DFT results

## diamond (carbon)
BSE on r²SCAN results
C K-edge XLD: 0.00 Mb
energy of the first C K-edge peak below the conduction band minimum (BSE): -0.3 eV

## MgAl$_2$As$_2$ in R$\bar{3}$m, #166
HSE06 results
theoretical band-gap energy: 0.14 eV